Crystal	Space group	System	Theory	Remark	Result
AlBN2	Pmmn	2 GPa	rev-vdW-DF2	-	lowest zone-center optical phonon frequency (negative if imaginary) -357.6 cm⁻¹
HgZn3SeSTe2	Cm	-	PBE	-	lowest zone-center optical phonon frequency (negative if imaginary) 24.81 cm⁻¹
Ge3Si	P-6m2	+3% uniaxial strain along [0001]	PET-OMAD-S (machine-learned potential)	-	lowest zone-center optical phonon frequency (negative if imaginary) 51.63 cm⁻¹
Zr2N2O	P2_1/m	-3% (001) biaxial strain	PBE	-	lowest zone-center optical phonon frequency (negative if imaginary) -125.5 cm⁻¹
HfZrN2	P4/mmm	-0.8% (001) biaxial strain	r2SCAN	-	lowest zone-center optical phonon frequency (negative if imaginary) 178.3 cm⁻¹
K2AuF4	C2/m	-	SevenNet-l3i5 (machine-learned potential)	-	lowest zone-center optical phonon frequency (negative if imaginary) -85.37 cm⁻¹
TaNi2	I4/mmm	at 15 GPa	PBEsol	doubtful: differences from other cells or methods may come from unequal k-meshes, smearings or other settings	lowest zone-center optical phonon frequency (negative if imaginary) 195.3 cm⁻¹
BaHF	F-43m	-	PBEsol	-	lowest zone-center optical phonon frequency (negative if imaginary) 187.5 cm⁻¹; average high-frequency dielectric constant 2.957; polarization-averaged long-wavelength refractive index 1.720; birefringence Δn (ne − no) 0.000
ZnSiSb2	R3m	-	PBE+D3(BJ)	doubtful: differences from other cells or methods may come from unequal k-meshes, smearings or other settings	lowest zone-center optical phonon frequency (negative if imaginary) 40.95 cm⁻¹
Rb2Na2PCl	R-3m	-	PET-OMat-S (machine-learned potential)	-	lowest zone-center optical phonon frequency (negative if imaginary) -73.41 cm⁻¹
Cs5SeCl3	P-62m	-	MACE-MPA-0+D3(BJ) (machine-learned potential)	-	lowest zone-center optical phonon frequency (negative if imaginary) -28.75 cm⁻¹
MgZnO2	Pmc2_1	+1% strain applied along the [100] axis	PBEsol	-	lowest zone-center optical phonon frequency (negative if imaginary) 97.61 cm⁻¹; average high-frequency dielectric constant 3.772; polarization-averaged long-wavelength refractive index 1.942